DFT results

[RPBE on r2SCAN+rVV10 geometries] Mo adatom on monolayer 1H-MoS₂ (free-standing, one S vacancy in the upper face) under 6% biaxial tension (remark: not checked against measurements; a trap on the path costs more to leave; assumes that the spin changes freely; leaving the opening costs more): activation energy for passing through the sheet from above, starting from the landing site = 0.50 eV, Ea for penetration of the sheet from below, from the landing site = 1.23 eV
[CCSD(T)//ωB97X-D3(BJ)] gaseous RuCp, name: (cyclopentadienyl)ruthenium (remark: not checked against measurements; a ground state's spin is unsure): EA (adiabatic) = 0.55 eV, VDE of the anion = 1.03 eV
[PBEsol on r2SCAN geometries] HfO₂ (monoclinic, (010) orientation) between TiN(001) electrode layers, F on O's site (4.4 Å into the monoclinic HfO2(010) from the electrode's outer plane; nearest its centre are F at 0.0 Å, Hf at 2.2 Å and Hf at 2.2 Å) in a stack (remark: atoms' shifts narrowly missed their lab check; one small model of the interface; the stack has a lower, rebuilt form; includes a wider rearrangement of the stack): change in Hf 4f binding energy on introducing the defect (initial-state model, single atom, lower in value of 2 kinds of site 2.2 Å from the defect centre) = 0.00 eV, defect-induced Hf 4f core-level binding energy shift (initial-state approximation, single atom at 2.2 Å from the defect centre, higher-valued of 2 groups there) = 0.49 eV, initial-state O 1s XPS shift produced by the defect at a single atomic site 2.4 Å from its center = -0.02 eV, change in O 1s binding energy on introducing the defect (initial-state model, single atom, lower in value of 2 kinds of site 2.8 Å from the defect centre) = -0.69 eV, defect-induced O 1s core-level binding energy shift (initial-state approximation, single atom at 2.8 Å from the defect centre, higher-valued of 2 groups there) = -0.28 eV, initial-state O 1s XPS shift produced by the defect at a single atomic site 2.9 Å from its center = 0.19 eV
[r2SCAN on HSE06 geometries] low quartz (silica), Cu–C defect pair (Cuᵢ–C_Si), charge 0, spin 1/2, about C2 symmetry, nucleus: C with 2 O at 1.28 Å and 1 Cu at 1.91 Å, part of the defect, 1.91 Å from the atom with the most spin: Voronoi atomic spin population ρ = 0.197 electrons